{"compound": "Sr4CaS5", "space_group": "I4/mmm", "system": "neutral S vacancy (next to 1 Ca and 5 Sr), 30-atom cell", "method": "r2SCAN meta-GGA", "computed maximum gap around the Fermi energy [eV]": 2.146, "computed electronic gap between occupied and empty levels [eV]": 0.127}